Calculated properties

At the r²SCAN level, an Al_{Sn} center in MnSn₂SbO₈ (Cmmm, No. 65) (1/4 substitution) shows a lattice constant a of 6.449 Å, a lattice constant b of 6.613 Å, a lattice constant c of 6.187 Å, a mean distance from the doped site to its 6 nearest neighbours of 1.954 Å and a change in volume per atom of -4.193 %. According to r²SCAN, Zr₅In (P6̄2m, No. 189) has a lattice constant a of 5.548 Å and a lattice constant c of 5.183 Å. At the r²SCAN level, an As_{N} center in Ba₄N₂FBr (R3̄m, No. 166) (1/8 substitution) shows a lattice constant a of 4.149 Å, a lattice constant c of 43.54 Å, a mean distance from the doped site to its 6 nearest neighbours of 3.048 Å and a change in volume per atom of 4.007 %. At the r²SCAN level, Ru₃Pt₂Ag (Cm, No. 8) shows a lattice constant a of 14.34 Å, a lattice constant b of 2.723 Å, a lattice constant c of 4.779 Å, a density of 15.11 g/cm³, a mean distance to the nearest neighbour of 2.635 Å and a β of the conventional cell of 109.3 °. At the HSE level, Y₂ZrO₅ (C2/c, No. 15) shows a lattice constant a of 11.72 Å, a lattice constant b of 5.510 Å and a lattice constant c of 7.655 Å. At the r²SCAN level, an As_{S} center in HgIn₄P₄S (R3m, No. 160) (1/4 substitution) shows a lattice constant a of 4.173 Å, a lattice constant c of 51.54 Å, a mean distance from the doped site to its 4 nearest neighbours of 2.590 Å and a change in volume per atom of 0.382 %. At the r²SCAN level, a Re_{Nb} center in lithium niobite (LiNbO₂) (1/8 substitution) shows a lattice constant a of 2.885 Å, a lattice constant c of 10.51 Å, a mean distance from the doped site to its 6 nearest neighbours of 2.129 Å and a change in volume per atom of -0.479 %. At the r²SCAN level, a Si_{Al} center (site 2 of 5) in In₂Al₅As₇ (Cm, No. 8) (1/15 substitution) shows a lattice constant a of 13.57 Å, a lattice constant b of 4.108 Å, a lattice constant c of 12.26 Å, a mean distance from the doped site to its 4 nearest neighbours of 2.404 Å and a change in volume per atom of -0.075 %. At the r²SCAN level, Sc₂ZrIn (I4/mmm, No. 139) shows a lattice constant a of 4.411 Å, a lattice constant c of 9.346 Å, a density of 5.404 g/cm³, a mean distance to the nearest neighbour of 3.119 Å and a shortest distance between two atoms of 3.119 Å. At the r²SCAN level, an O_{C} center in Ti₂VCN₂ (I4mm, No. 107) (1/5 substitution) shows a lattice constant a of 2.989 Å, a lattice constant c of 12.73 Å, a mean distance from the doped site to its 6 nearest neighbours of 2.193 Å and a change in volume per atom of 1.034 %. At the r²SCAN level, Cd₅ZnSeTe₅ (Cm, No. 8) shows a lattice constant a of 16.80 Å, a lattice constant b of 4.520 Å and a lattice constant c of 10.83 Å. At the r²SCAN level, HfAuIn (I4/mmm, No. 139) shows a lattice constant a of 3.404 Å, a lattice constant c of 22.55 Å, a density of 12.46 g/cm³, a mean distance to the nearest neighbour of 2.850 Å and a shortest distance between two atoms of 2.804 Å. According to r²SCAN, Ga5Al7 (C2/m) has a lattice constant a of 14.74 Å, a lattice constant b of 2.834 Å and a lattice constant c of 10.76 Å. According to r²SCAN, an Al_{Ge} center in Ba₂ZrGeO₆ (Fm3̄m, No. 225) (1/4 substitution) has a lattice constant a of 8.095 Å, a mean distance from the doped site to its 6 nearest neighbours of 1.961 Å and a change in volume per atom of 0.273 %. According to r2SCAN+D3(BJ), P substituting for Se (site 7 of 7) in Pt3ZrTeSe7 (P3m1) (1 in 21) has a lattice constant a of 3.781 Å, a lattice constant c of 21.62 Å, a mean distance from the doped site to its 3 nearest neighbours of 2.397 Å and a change in volume per atom of -2.236 %. At the GGA-PBEsol level, Mn₃Ga₄ (R3̄m, No. 166) shows a lattice constant a of 4.161 Å, a lattice constant c of 19.50 Å, a density of 7.561 g/cm³, a mean distance to the nearest neighbour of 2.471 Å and a shortest distance between two atoms of 2.429 Å.